DFT results

[HSE06] monoclinic Dy2O3(100) surface (C2/m), terminated by a half-occupied layer of O over DyO, from the bulk band edges (remark: 4f levels left out): conduction band minimum below the vacuum level = 1.70 eV
[r2SCAN] Pd(SeO3)2(001) surface (P21/c), terminated by a half-occupied layer of O over a half-occupied layer of O and Se, from the bulk band edges: conduction band minimum below the vacuum level = 5.79 eV